First-principles data

Calculations on CsAu₅Te₃ (No. 11) with r2SCAN+rVV10 yield an energy of formation of -0.21 eV per atom.